DFT results

Crystal & Symmetry & Case & Functional & Remark & Result & experiment \\
\hline
CaRu2S5O & Cm & under uniaxial strain of +2% in the [100] direction & CHGNet 0.3.0 (machine-learned potential) & - & volume per atom 17.1 A^3/atom & - \\
FePtSe4 (iron platinum selenide) & P21/c & - & WC & doubtful: it includes the strain energy of another functional's geometry & formation energy from the elements -0.33 eV/atom & - \\
gamma-Mg2GeO4 & - & at 10 GPa & DD-RSH-CAM & - & theoretical direct gap Eg,dir 7.738 eV & Mg2GeO4 (spinel, Fd-3m): optical gap = 5.1 eV (film, spectroscopic ellipsometry) \\
W3NP & I4/mcm & - & MACE-MPA-0 (machine-learned potential) & without LO-TO splitting & highest optical phonon frequency at Γ 564 cm^-1 & - \\
ZrSn2PtSe8 & P2/m & at 2 GPa & HSE12 & - & theoretical band gap 0.89 eV & - \\
intermetallic Mg3LiCu2 & P4/mmm & - & PBEsol+D3(BJ) & - & mean density of states in a window of roughly ±0.2 eV centred on EF 0.343 states/eV per atom & - \\
GaBSb2 & R3m & at the lattice parameters of InBSb2 & DFT (LDA) & - & mean density of states in a window of roughly ±0.2 eV centred on EF 0.085 states/eV per atom & - \\
Hf3Zr2N4 (hafnium zirconium nitride) & C2/m & at 2.5 GPa & PET-OMAD-S (machine-learned potential) & - & volume per atom 12.7 A^3/atom & - \\
LaY2ScP4 (lanthanum yttrium scandium phosphide) & Imma & -0.75% (001) biaxial strain & DFT-PBEsol & - & volume per atom 22.1 A^3/atom & - \\
BaTaNO2 & Imma & - & DFT-r2SCAN & - & hole effective mass (harmonic mean over directions) 0.334 m_e & - \\
intermetallic LaIrAl & P-62m & - & optPBE-vdW & - & mean density of states in a window of roughly ±0.2 eV centred on EF 0.713 states/eV per atom & - \\
C13H17F2N5O2Pt & P-1 & - & DFT (LDA) & - & theoretical band gap 1.25 eV & - \\
ordered Al0.25Sc0.5In0.25N & P2/m & - & DFT-PBEsol & - & electron band mass 0.49 m_e & - \\
Ce2Ir3PdSi4 & P-4m2 & - & HSEsol & - & magnetic moment per atom 0.19 Bohr magnetons per atom & - \\
Sc2FeZn4Ge2 (scandium iron zinc germanide) & I4/mmm & - & MACE-MPA-0 (machine-learned potential) & - & formation energy from the elements -0.29 eV/atom & - \\
ordered Ba0.5Ca0.5SrZnBi2 & Cm & +3% equibiaxial strain in (001), other strain components zero & DFT-HSE06 & - & theoretical band gap 0.17 eV & - \\